First-principles data

HSE06 on r2SCAN geometries predicts that a Zn atom (bonded to 4 O; 2.53 Å from the defect) at an O vacancy holding two H (charge +2; as one H on metal and a hydroxyl; the missing O was bonded to 2 In and 1 Ga; nearest metals Ga at 1.8 Å, In at 2.1 Å, In at 3.0 Å, Ga at 3.7 Å and Ga at 3.7 Å) in a-InGaZnO4 (remark: such values missed their lab check; a learned potential made the glass) has a nuclear quadrupole coupling constant C_Q of ⁶⁷Zn of -32.2 MHz.